the gas-phase reaction SiH2Cl2 → SiH2Cl + Cl was studied in PBE0-D3(BJ), where its Si-Cl distance to the leaving ligand in the reactant equals 2.041 Å, its total Wiberg-Mayer bond order to the leaving ligand equals 0.91, its relaxed force constant of the bond that breaks equals 292 N/m, its Bader charge on the leaving ligand in the reactant equals -0.76 e and its electronic dissociation energy to unrelaxed fragments equals 460 kJ/mol.